Calculated properties

At the r2SCAN meta-GGA level, intermetallic FeNi4 [I4/m, no. 87] shows a d ln M/d ln V of 0.62 and a B of 209 GPa. According to r2SCAN meta-GGA, intermetallic ZrVZn4 [F-43m, no. 216] has a d ln M/d ln V of 1.13 and a B of 115 GPa.